Computed values

r²SCAN molecular dynamics predicts that the recoil ejection of F from the surface of rearranged form of fluorinated β-Ga2O3(010), with terminal F and bridging F (single trajectory, 6.078 eV given to the F on top of the slab (1 F-Ga bond to the surface), directed 25° off the outward normal along a random unobstructed azimuth, 1.37 nm² lateral cell, 0 K) has a kinetic energy of the fluorine atom's motion normal to the surface at 8.54 fs into the trajectory of 3.14 eV, a kinetic energy of the fluorine atom's motion normal to the surface at 17.94 fs into the trajectory of 1.55 eV, a kinetic energy of the fluorine atom's motion normal to the surface at 35.38 fs into the trajectory of 0.64 eV and a kinetic energy of the fluorine atom's motion normal to the surface at 58.34 fs into the trajectory of 0.35 eV.
r²SCAN molecular dynamics gives the recoil ejection of F from the surface of fluorinated α-Al2O3(0001), with 15.3 bridging F per nm², then modified (O replaced by 2 F: 0.7 per nm²) (kick along the outward normal to the F atom, which has 1 F-Al bond to the surface and is outermost, 1.37 nm² cell at 0 K, one trajectory after a recoil of 8.38 eV) a kinetic energy of the fluorine atom's motion normal to the surface at 6.11 fs into the trajectory of 6.39 eV, a kinetic energy of the fluorine atom's motion normal to the surface at 13.46 fs into the trajectory of 4.06 eV, a kinetic energy of the fluorine atom's motion normal to the surface at 21.12 fs into the trajectory of 2.61 eV, a kinetic energy of the fluorine atom's motion normal to the surface at 32.84 fs into the trajectory of 1.57 eV, a kinetic energy of the fluorine atom's motion normal to the surface at 47.78 fs into the trajectory of 0.99 eV and a kinetic energy of the fluorine atom's motion normal to the surface at 65.56 fs into the trajectory of 0.69 eV.
r²SCAN molecular dynamics predicts that the recoil ejection of F from the surface of fluorinated rutile GeO2(110), with 5.6 terminal F and 5.6 bridging F per nm² (kick along the outward normal to the F atom, which has 1 F-Ge bond to the surface and is outermost, 1.07 nm² cell at 0 K, one trajectory after a recoil of 5.418 eV) has a kinetic energy of the fluorine atom's motion normal to the surface at 7.73 fs into the trajectory of 3.67 eV, a kinetic energy of the fluorine atom's motion normal to the surface at 17.91 fs into the trajectory of 1.83 eV, a kinetic energy of the fluorine atom's motion normal to the surface at 32.6 fs into the trajectory of 0.89 eV, a kinetic energy of the fluorine atom's motion normal to the surface at 50.59 fs into the trajectory of 0.54 eV and a kinetic energy of the fluorine atom's motion normal to the surface at 74.58 fs into the trajectory of 0.37 eV.
r²SCAN molecular dynamics gives the recoil ejection of F from the surface of F-modified Al(110) (13.3 F nm⁻² added to the bare surface) (single recoil event of 9.392 eV, outermost F knocked outward at 0° to the surface normal, 1 F-Al bond to the substrate, 0.90 nm² supercell at 0 K) a kinetic energy of the fluorine atom's motion normal to the surface at 59.7 fs into the trajectory of 1.72 eV.